Calculated properties

Task: estimate the PBE result for N4 Nb1 Ti3 (space group #139) ((110)-plane biaxial strain: -0.5%).
Answer: relative change in the (110) interplanar spacing 0.345 %

Q: What does PBE give for dinickel boride (Ni$_{2}$B) (space group #140) ((110)-plane biaxial strain: +1%)?
A: The relative change in the (110) interplanar spacing is -0.752 %.

Task: estimate the PBE result for stannous fluoride (SnF$_{2}$) (space group #92) ((110)-plane biaxial strain: +1%).
Answer: relative change in the (110) interplanar spacing -0.093 %

Q: What does LDA give for B1 K1 Li2 N2 (space group #139) ((110)-plane biaxial strain: +1.5%)?
A: The relative change in the (110) interplanar spacing is -0.457 %.

Q: What does r2SCAN give for RuIrO4 (space group P-421m) (+1.5% biaxial strain in the (110) plane)?
A: The relative change in the (110) interplanar spacing is -0.738 %.

Task: estimate the PBEsol result for Hf1 O8 Zr3 (space group #115) ((110)-plane biaxial strain: +1.5%).
Answer: relative change in the (110) interplanar spacing -0.638 %

Q: What does PBEsol give for α-cristobalite germania ((110)-plane biaxial strain: -0.8%)?
A: The relative change in the (110) interplanar spacing is 0.464 %.

Task: estimate the PBE result for tetragonal yttrium oxychloride ((110)-plane biaxial strain: +1.5%).
Answer: relative change in the (110) interplanar spacing -0.835 %